| Crystal | System | Functional | Remark | Result |
|---|---|---|---|---|
| amorphous SiO2 with 4.1 OH per nm² | etch step (*O)2SiF2 + HF(g) + iPrOH(g) → (*O)SiF3 + *OH + CH3(CH(CH3)(OH))(g) (HF breaking the Si-O back bond, with iPrOH as the proton's relay; once the site has reacted with 1 HF), at the Si that starts bonded to F at 1.57, F at 1.58, O at 1.60 and O at 1.61 Å, whose 1.61 Å bond breaks, 1.45 nm² cell | r2SCAN+rVV10 | one patch of a glass that a learned potential made; one site of one small amorphous model; the surface is metastable, as it has a lower form | slab HOMO energy vs. vacuum before the reaction step -8.03 eV; position of the slab's lowest empty level prior to reaction, with the vacuum level set to zero -1.70 eV; highest occupied energy level of the slab relative to vacuum after the reaction step and removal of any gaseous product -8.32 eV; E_LUMO − E_vac of the slab (after the step, any gaseous product desorbed) -1.90 eV |
| (2×1) Si(100) with one chlorine atom chemisorbed on each atom of the surface dimers | etch step (*Si)2(*SiCl)SiCl + H2O(g) → (*Si)2SiCl(OH) + *SiHCl (H2O breaking the Si-Si dimer bond), 1.18 nm² cell | r2SCAN+rVV10 | its k-points omit Γ, so the gap may be too wide | slab HOMO energy vs. vacuum before the reaction step -6.21 eV; position of the slab's lowest empty level prior to reaction, with the vacuum level set to zero -4.70 eV |
| NH2/NH-terminated β-Si3N4(0001) (6.0 and 6.0 nm⁻², respectively) | reaction N-H* + SiH3(NMe2) → N-SiH3* + HNMe2 (first ligand exchange), 1.50 nm² cell | r2SCAN+rVV10 | - | slab HOMO energy vs. vacuum before reaction -4.24 eV; slab ε_LUMO referenced to the vacuum level (before reaction) -0.54 eV; change in outward dipole moment per cell from the initial surface to the transition state -0.27 e Å |